PbFe4PoO9 (space group Pmc21) by r2SCAN → computed energy band gap 1.63 eV
SrAu5Al2As (space group No. 59) by r2SCAN → computed energy band gap 0.00 eV
NiSO4·H2O (space group No. 15) by HSE06 → computed energy band gap 5.41 eV
Ag3F8 (space group No. 14) by HSE06 → computed energy band gap 2.34 eV